DFT results

Formula; Symmetry; Theory; Remark; Highest phonon wavenumber at q = 0 (without LO–TO splitting) [cm⁻¹]
Zr2Ni3CuGa2 intermetallic; P3m1, #156; GGA-PBEsol; without LO-TO splitting; 249
indium aluminum carbide (InAl2C); P63/mmc, #194; PET-OMAD-S (machine-learned potential); without LO-TO splitting; 544
Ti2Ru3Ga intermetallic; P-3m1, #164; MACE-MPA-0 (machine-learned potential); without LO-TO splitting; 280
tantalum tin selenide (Ta2SnSe4); Imm2, #44; SevenNet-l3i5 (machine-learned potential); without LO-TO splitting; 240
SrHfPd2; P4/mmm; MACE-MPA-0 (machine-learned potential); without LO-TO splitting; 141
FeCoPt2 intermetallic; Cm, #8; GGA-PBEsol; without LO-TO splitting; 242
Fe2CoNi4; R3m; GGA-PBEsol; without LO-TO splitting; 309
TiSiO4; P-421m, #113; GGA-PBEsol; without LO-TO splitting; 857
Ti2PBi; P63/mmc, #194; PET-MAD-S 1.6 (machine-learned potential); without LO-TO splitting; 403
inverse Heusler AlCoFe2; -; GGA-PBEsol; without LO-TO splitting; 367
SrCo2Ga2 intermetallic; P4/nmm, #129; GGA-PBEsol; without LO-TO splitting; 253
indium gallium antimonide (In2GaSb3); C2/m, #12; r²SCAN; "doubtful: it relaxed to a cell whose proportions differ from the given one's by over 8%; without LO-TO splitting"; 157
MoMn2Ga; P4/mmm; SevenNet-0 (machine-learned potential); without LO-TO splitting; 258
ZrAsS; Immm, #71; PET-MAD-S 1.6 (machine-learned potential); without LO-TO splitting; 317
BaMg2AuZn; I4mm; PET-OMat-S (machine-learned potential); without LO-TO splitting; 215
ZrTa5Mo6 intermetallic; Immm, #71; GGA-PBEsol; without LO-TO splitting; 244
Sc4C2SbTe; P-6m2, #187; PET-MAD-S 1.6 (machine-learned potential); without LO-TO splitting; 511
indium tin molybdenum oxide (In2SnMoO8); Cmmm, #65; GGA-PBEsol; without LO-TO splitting; 786
LiTaRuSi; F-43m; GGA-PBEsol; without LO-TO splitting; 471
Mn4CuAl5 intermetallic; P4/mmm, #123; MACE-MPA-0 (machine-learned potential); without LO-TO splitting; 303
TiMnIrSn intermetallic; F-43m, #216; PET-OMat-S (machine-learned potential); without LO-TO splitting; 230
rubidium potassium iodide (RbK2I3); P-3m1, #164; PET-MAD-S 1.6 (machine-learned potential); without LO-TO splitting; 127
Y4CN; Imma, #74; GGA-PBEsol; without LO-TO splitting; 488
InSbO3; R3m, #160; MACE-MPA-0 (machine-learned potential); without LO-TO splitting; 632
magnesium cadmium zinc selenide (MgCdZnSe3); Imm2, #44; PET-OMat-S (machine-learned potential); without LO-TO splitting; 295
Pd5Ag4Zn intermetallic; P4/mmm, #123; GGA-PBEsol; without LO-TO splitting; 230
gold oxide (Au3O4); P21/c, #14; SevenNet-l3i5 (machine-learned potential); without LO-TO splitting; 505
scandium vanadium boride (ScV2B6); P6/mmm, #191; SevenNet-l3i5 (machine-learned potential); without LO-TO splitting; 936
cadmium mercury telluride (Cd2Hg3Te5); Imm2, #44; MACE-MPA-0 (machine-learned potential); without LO-TO splitting; 137
CuPSe; Pnma, #62; MACE-MPA-0 (machine-learned potential); without LO-TO splitting; 373
RuRhZnSn intermetallic; F-43m, #216; PET-OMAD-S (machine-learned potential); without LO-TO splitting; 208
AgIn4 intermetallic; I4/mmm, #139; WC; without LO-TO splitting; 120